First-principles data

When BaMnSe2 (space group R-3m) (P = 6 GPa) is calculated with DFT (PBE), the maximum spin magnetic moment on a single atom is 4.197 μB.